Calculated properties

Task: estimate the r²SCAN with semicore states result for a Zn atom (bonded to 4 O at 1.89 to 2.12 Å) in amorphous InGaZnO4 (defect-free, quenched sample 4) (remark: such values missed their lab check; a learned potential made the glass).
Answer: quadrupole coupling C_Q of ⁶⁷Zn -31.6 MHz